Formula, Space group, observed, Functional, Result
Nb₂W₂Si₃Ge, Pmm2, -, PBEsol, density 9.631 g/cm³; mean distance to the nearest neighbour 2.566 Å; lattice constant a 2.968 Å; lattice constant b 7.679 Å; lattice constant c 5.375 Å; mean distance from the Nb site to its 12 nearest neighbours 2.839 Å
KGeI₃, R3m, -, r²SCAN, density 3.723 g/cm³; mean distance to the nearest neighbour 2.939 Å; lattice constant a 8.275 Å; lattice constant c 11.11 Å; mean distance from the K site to its 3 nearest neighbours 3.712 Å
GeO₂, I4₁/amd, GeO2 (phase not stated): density = 4.28 g/cm³, PBEsol, density 5.504 g/cm³; mean distance to the nearest neighbour 1.876 Å; lattice constant a 3.727 Å; lattice constant c 9.091 Å; mean distance from the Ge site to its 6 nearest neighbours 1.895 Å
InBSb₂, R3m, -, LDA, density 6.133 g/cm³; mean distance to the nearest neighbour 2.409 Å; lattice constant a 4.051 Å; lattice constant c 21.10 Å; mean distance from the B site to its 4 nearest neighbours 2.385 Å
WTaSi₂, R-3m, -, r²SCAN, density 10.76 g/cm³; mean distance to the nearest neighbour 2.516 Å; lattice constant a 3.594 Å; lattice constant c 17.42 Å; mean distance from the W site to its 6 nearest neighbours 2.499 Å
AlScO₃, R32, "AlScO3 (perovskite, Pnma): density = 4.28 g/cm³", PBE, density 3.852 g/cm³; mean distance to the nearest neighbour 1.972 Å; lattice constant a 5.111 Å; lattice constant c 13.71 Å; mean distance from the Sc site to its 6 nearest neighbours 2.127 Å
SnAu₄Mg, F-43m, -, PBE, density 12.49 g/cm³; mean distance to the nearest neighbour 2.953 Å; lattice constant a 7.910 Å; mean distance from the Au site to its 6 nearest neighbours 2.797 Å
NbHfSr₂O₆, P4/mmm, -, PBE, density 6.534 g/cm³; mean distance to the nearest neighbour 2.209 Å; lattice constant a 5.800 Å; lattice constant c 4.099 Å; mean distance from the Nb site to its 6 nearest neighbours 2.035 Å
TaSiC₂, P3m1, -, PBEsol, density 8.003 g/cm³; mean distance to the nearest neighbour 1.962 Å; lattice constant a 3.197 Å; lattice constant c 10.92 Å; mean distance from the Ta site to its 4 nearest neighbours 2.059 Å
SnCuO2, P4mm, -, r²SCAN+D3(BJ), density 5.611 g/cm³; mean distance to the nearest neighbour 2.003 Å; lattice constant a 3.788 Å; lattice constant c 4.418 Å; mean distance from the Cu site to its 4 nearest neighbours 1.928 Å
MgBaOS, R3m, -, PBEsol, density 4.438 g/cm³; mean distance to the nearest neighbour 2.546 Å; lattice constant a 3.815 Å; lattice constant c 18.67 Å; mean distance from the Ba site to its 3 nearest neighbours 2.583 Å
B1 CdTe, -, "CdTe (zincblende, F-43m): density = 5.8 g/cm³ (300 K)", LDA, density 7.641 g/cm³; mean distance to the nearest neighbour 2.965 Å; lattice constant a 5.931 Å; mean distance from the Cd site to its 6 nearest neighbours 2.966 Å